Computed values

At the r2SCAN meta-GGA level, fcc Rh Σ3(112)[1-10] symmetrical tilt grain boundary with Mn solute (substituting for Rh 3.6 Å from the boundary plane, one solute atom per 0.71 nm²) (remark: this method missed its lab check) shows an impurity segregation energy with respect to the substitutional position in bulk Rh (negative = attractive) of -0.04 eV.